- H-terminated InN(0001), reaction AlCH3(g) + H* → AlH(CH3)* (insertion in a surface bond) at a surface In atom, H coverage of 3/4 monolayer, surface supercell of 1.30 nm²: r²SCAN+rVV10 (remark: a carrier lies partly on the slab's underside) interatomic distance of the newly created Al-In bond in the reaction product 2.71 Å, interatomic distance of the newly created Al-H bond in the reaction product 1.58 Å